DFT results

With harmonic transition-state theory on RPBE//rev-vdW-DF2, we obtain for SiCl3OC(CH3)(CHC(CH3)(O))* → acac* + SiCl3* over ScSi(010), Sc/Si termination, axes c < a < b (acac: acetylacetonate) (remark: a lower, chelated state may have been missed; the path may rise further; it probably has a faster way to split; only an estimate, as no saddle converged) a log10 of the forward rate constant in s⁻¹ (200 °C) of 11.0, a log10 of the forward rate constant in s⁻¹ (300 °C) of 11.2 and a log10 of the forward rate constant in s⁻¹ (400 °C) of 11.4.

Calculations on the V_{C}–Mg_{C} complex in diamond (C) (charge +1, spin 3/2, about C2h symmetry, nucleus: C with 4 C at 1.53 to 1.54 Å, 2.41 Å from the atom with the most spin, mean of 4 alike) with r²SCAN on HSE06 geometries (remark: a state with opposed spins is lower; the ground state is unsure) yield a net spin on the atom (in its Voronoi cell) of 0.038 electrons.

With r²SCAN+rVV10//rev-vdW-DF2, we obtain for CCCHCCF on Al/Cu-terminated θ-CuAl2(101) (remark: the same calculation in rev-vdW-DF2 missed its lab check) a formation energy (against CH4(g), HF(g) and H2(g)) of 9.49 eV.

With PBEsol ΔSCF on HSE06 geometries, we obtain for a Si atom (bonded to 1 F at 1.60 Å and 3 C at 1.88 Å; bonded to the added F; 0.8 Å into the 4H-SiC from the interface at the Si face (0001) of 4H-SiC) at a Si dangling bond (backed by three C) with added F (charge 0; at the interface at the Si face (0001) of 4H-SiC) in a stack of nitrided SiO2 on the polar faces of 4H-SiC (remark: atoms' shifts narrowly missed their lab check; one small model of the interface; the frozen core made Si's shifts 12% too large in test molecules) a core-level Si 2p binding-energy shift (relative to the mean line inside the 4H-SiC without the defect) of 0.78 eV, an initial-state part of the Si 2p shift (relative to the mean line inside the 4H-SiC without the defect) of 0.41 eV and a final-state (screening) part of the Si 2p shift (relative to the mean line inside the 4H-SiC without the defect) of 0.37 eV.

Calculations on a Ru_{Sn} center in tetragonal rutile SnO2 (total magnetic moment 3 μB for q = +1 and 2 μB for q = 0) with HISS (remark: such values missed their lab check) yield a vertical emission energy if radiative (electron capture at charge +1) of 1.60 eV, a vertical photoionization energy (electron release from charge 0) of 3.13 eV, a vertical emission energy if radiative (hole capture at charge 0) of 0.92 eV and a vertical photoionization energy (hole release from charge +1) of 2.46 eV.

With HSE06 hybrid DFT, we obtain for S-decorated O vacancy near the interface of amorphous Al2O3 on amorphous InGaZnO4 (z = 5.1 Å into amorphous Al2O3, with z = 0 at interface 1) (remark: one site in one model; shallow levels aren't counted; the passivant doesn't stay bonded at the defect; the defect moves or rebonds away from this site; includes a wider rearrangement of the stack; a more oxidized form may be more stable) a stable charge with the Fermi level at the VBM of amorphous InGaZnO4 of 6 e.

With r2SCAN meta-GGA, we obtain for an O atom (bonded to 4 In; to 4 In and 1 Zn without the defect; 3.00 Å from the defect) at an O vacancy holding one H (charge -1; as H on metal; the missing O was bonded to 2 In and 2 Zn; nearest metals In at 1.6 Å, In at 2.0 Å, Zn at 2.1 Å, Zn at 3.2 Å and Zn at 3.5 Å) in amorphous 5:1:3 indium-gallium-zinc oxide (remark: not checked against measurements; a learned potential made the glass; metals trap two of the electrons, and in HSE06 such forms are almost never as stable as charge +1; without the cell's charged background, about 0.2 eV higher per unit of positive charge; with the core hole its sign may differ) an initial-state O 1s binding-energy shift (relative to its element's mean in the defect-free film) of -0.10 eV and an initial-state O 1s binding-energy shift (relative to the same atom without the defect) of -0.46 eV.

With transition-state theory on rev-vdW-DF2//r²SCAN+rVV10, we obtain for the reaction O-AlMeCl* + H2O2 → O-AlCl(OMe)* + H2O (oxidant's insertion; following O-H* + AlMe2Cl → O-AlMeCl* + CH4; the grafted Al is bonded to one O and two OH of the surface) on hydroxylated Al2O3(0001) of the α phase, with 15.3 bridging OH groups per nm² (calculated in a cell of 1.37 square nanometers) (remark: not checked against measurements; a structure isn't fully relaxed) a log10 of the rate of crossing the barrier in s⁻¹ (from the gas at 1 Torr, per free site, 200 °C) of 4.1, a log10 of the rate of crossing the barrier in s⁻¹ (from the gas at 1 Torr, per free site, 300 °C) of 3.5, a log10 of the rate of crossing the barrier in s⁻¹ (from the gas at 1 Torr, per free site, 400 °C) of 3.1, a log10 of the rate constant of crossing the barrier in s⁻¹ (from the adsorbed state, 100 °C) of 7.4, a log10 of the rate constant of crossing the barrier in s⁻¹ (from the adsorbed state, 200 °C) of 8.5 and a log10 of the rate constant of crossing the barrier in s⁻¹ (from the adsorbed state, 300 °C) of 9.3.

With r²SCAN+rVV10, we obtain for a free-standing (001) film of 6 cation layers cut from monoclinic (P21/c) Hf0.5Zr0.5O2 (Hf and Zr in alternate planes, with 4 H2O taken up on each face per 27 Å² cell) (remark: not checked against measurements; some molecules are loosely bound and turn easily; sensitive to the arrangement of H) a magnitude of the difference between its faces' vacuum levels of 0.17 eV and a change in ionisation energy from the bare film (from the bulk band edge, mean of both faces) of -0.90 eV.

Calculations on trisilylamine adsorbed on hydroxylated bixbyite In2O3(111), with 3.4 bridging OH per nm² (undissociated, 0.56 molecules/nm²) with ωB97M-V//r²SCAN+rVV10 (remark: not checked against measurements; at best metastable, as a reacted form is lower in r2SCAN+rVV10; a bond of the surface opens) yield an adsorption energy (negative if bound) of -1.41 eV.

With r²SCAN+rVV10, we obtain for the ligand transfer F* + HCOOH → HCOO* + HF, which hands HCOO to a top Hf atom (originally bonded to 6 F) on (100) surface of HfF4 (simulation cell with a 1.52 nm² cross-section parallel to the surface) (remark: not checked against measurements; the product has a lower form) a reaction energy (from the separated reactants to the separated products) of 0.01 eV and a desorption energy of the gaseous product of 1.21 eV.

With r²SCAN ΔSCF on r²SCAN+rVV10 geometries, we obtain for a surface Al atom (bonded to F and 3 N; 1.7 Å below the adsorbate-free surface's top heavy atom) beside intact adsorbed HBr on F-covered AlN(0001) (3 F per 4 topmost Al) (surface coverage 1.00 nm⁻²) (remark: its lab check passed, but had no case like this; the slab has an unscreened polarization field; the slab's own field lowers the top's lines by roughly 0.55 eV against the substrate's; its calibration, in a metal, may not carry over; at best metastable, as a reacted form is lower; a bond of the surface opens) a core-level Al 2p3/2 binding energy (from the vacuum level of the adsorbate-free surface, calibrated to one measured line) of 79.72 eV.

Calculations on one Mn atom adsorbed on the Cu(100) slab with an applied equibiaxial tensile strain of 1.5% with r²SCAN+rVV10 yield a distance to the nearest Cu atom (at the easiest hop's saddle) of 2.40 Å, a height above the clean surface's outermost atom (at the easiest hop's saddle) of 1.94 Å, a Bader charge (at the easiest hop's saddle) of 0.51 e and a magnitude of its Hirshfeld spin moment (at the easiest hop's saddle) of 5.02 μB.

Calculations on the reaction O-H* + O-Mg(OH)* → (O)2Mg* + H2O (condensation; following O-H* + MgCp2 → O-Mg(C5H5)* + CpH and then O-Mg(C5H5)* + H2O → O-Mg(OH)* + CpH; the grafted Mg is bonded to two O and one OH of the surface) on hydroxylated m-HfO2(-111) (2.3 terminal OH nm⁻², 2.3 bridging OH nm⁻²) (calculated in a cell of 1.31 square nanometers) with HSE06-D3(BJ)//r²SCAN+rVV10 (remark: not checked against measurements) yield a reaction energy (to the separated products) of 2.67 eV, a reaction energy (to the adsorbed products, before desorption) of 1.40 eV and a desorption energy of the gaseous product of 1.27 eV.

Calculations on a Zn atom (bonded to 4 O; 3.67 Å from the defect) at an O vacancy (charge +2; the missing O was bonded to 1 Ga and 3 Zn; nearest metals Ga at 2.1 Å, Zn at 2.2 Å, Zn at 2.3 Å, Zn at 2.4 Å and Zn at 3.7 Å) in non-crystalline Ga-Zn oxide of metal composition Ga:Zn = 1:1 with r2SCAN meta-GGA (remark: not checked against measurements; a learned potential made the glass; without the cell's charged background, about 0.2 eV higher per unit of positive charge; with the core hole its sign may differ) yield an initial-state Zn 1s binding-energy shift (relative to its element's mean in the defect-free film) of -0.05 eV and an initial-state Zn 1s binding-energy shift (relative to the same atom without the defect) of 0.37 eV.

Calculations on an K atom inserted into amorphous Al3O3N (charge q = +1, average of all cells) with r2SCAN meta-GGA (remark: a learned potential made the glass) yield a strain energy of the glass (at the transition state of migration) of 3.47 eV.

With PBEsol with a finer k-mesh on r²SCAN+rVV10 geometries, we obtain for a shorted capacitor of polar (Pca21) Hf0.5Zr0.5O2 (001) between Ru(0001) electrodes (8 cation planes thick, ordered alloy, hcp Ru strained to fit the film, abrupt single-domain model, polarization counted from cubic fluorite, polarized from bottom to top, with one O moved from the film's outermost layer into the electrode at the bottom interface, one per 79 Å², neutral cell) (remark: the same calculation in r2SCAN+rVV10 missed its lab check; the electrode is strained by up to 5.9%) an energy to move that O into the electrode of 3.85 eV.

With HSE06-D3(BJ)//r²SCAN+rVV10, we obtain for the reaction N-SiH(NMe2)2* + N → N-SiH(NMe2)(NMeCH2)* + NH (hydrogen abstraction by a radical; following N-H* + SiH(NMe2)3 → N-SiH(NMe2)2* + HNMe2; the grafted Si is bonded to one NH of the surface) on NH2/NH-terminated β-Si3N4(0001) (6.0 and 6.0 nm⁻², respectively) (calculated in a cell of 1.50 square nanometers) (remark: not checked against measurements) an activation barrier (from the adsorbed state) of 0.49 eV, a transition-state energy (relative to the separated reactants) of 0.41 eV and an overall barrier (largest rise from any state to a later one, desorption included) of 0.49 eV.

Calculations on Ir(C2H4)2Cp adsorbed on Ir(111) precovered with 5.6 CO per nm² (1.61 nm² cell) with rev-vdW-DF2 (remark: this method missed its lab check on clean surfaces) yield a formation energy (against Ir(C2H4)2Cp(g)) of -0.96 eV and a change in adsorption energy from the clean surface (positive if weaker) of 0.11 eV.

With HSE06 hybrid DFT, we obtain for Zr on Si's site next to Zr on Si's site in α-quartz SiO2 (space group P3221) (charge -1, spin 1/2, about C1 symmetry, nucleus: O with 1 Si at 1.59 Å and 1 Zr at 1.97 Å, 4.64 Å from the atom with the most spin) (remark: a lower, rearranged state exists) a net p spin on the atom (in its PAW sphere) of 0.013 electrons.

With LAK on r²SCAN geometries, we obtain for an O atom (bonded to 1 Ga and 2 Zn; to 1 Ga and 3 Zn without the defect; 2.52 Å from the defect) at an O vacancy holding two H (charge 0; as two H on metals; the missing O was bonded to 1 Ga and 3 Zn; nearest metals Zn at 1.6 Å, Ga at 2.0 Å, Zn at 2.2 Å, Zn at 2.3 Å and Ga at 3.3 Å) in non-crystalline Ga-Zn oxide of metal composition Ga:Zn = 1:5 (remark: such values missed their lab check; a learned potential made the glass) a quadrupole coupling C_Q of ¹⁷O of 4.60 MHz.

Calculations on an O atom (bonded to 1 In, 2 Ga and 1 Zn at 1.88 to 2.61 Å) in amorphous In-Ga-Zn oxide (In:Ga:Zn = 2:3:1) (defect-free, quenched sample 7) with LAK on r²SCAN geometries (remark: such values missed their lab check; a learned potential made the glass) yield a quadrupole coupling C_Q of ¹⁷O of -4.22 MHz.

With HSE06 hybrid DFT, we obtain for O interstitial near the o-Hf0.5Zr0.5O2(100)/a-SiO2 interface (5.6 Å into the orthorhombic Hf0.5Zr0.5O2 from interface 2, bonded to 2 Hf + 1 O at charge 0, bonded to 2 Hf + 1 Zr at charge -2) (remark: one site in one model; a metastable level; this method missed its lab check) a transition level above valence band of orthorhombic Hf0.5Zr0.5O2 (0/-1) of 2.88 eV, a transition level below conduction band of orthorhombic Hf0.5Zr0.5O2 (0/-1) of 2.69 eV, a transition level above valence band of amorphous SiO2 (0/-1) of 3.25 eV, a transition level below conduction band of amorphous SiO2 (0/-1) of 4.22 eV, a transition level above valence band of orthorhombic Hf0.5Zr0.5O2 (-1/-2) of 1.76 eV and a transition level below conduction band of orthorhombic Hf0.5Zr0.5O2 (-1/-2) of 3.81 eV.

With RPBE ΔSCF on r²SCAN+rVV10 geometries, we obtain for a C atom (bonded to 3 H and C; one of 2 alike) of intact adsorbed AlMe2(OiPr) on clean, distorted cubic TaN(100) surface (surface coverage 0.65 nm⁻²) (remark: its lab check passed, but had no case like this; the thin slab distorts; the surface is metastable, as it has a lower form; the slab is probably too thin, so it may be 0.4 eV off; the hole is probably overscreened in this small cell) a core-level C 1s binding energy (from the Fermi level, calibrated to one measured line) of 285.89 eV.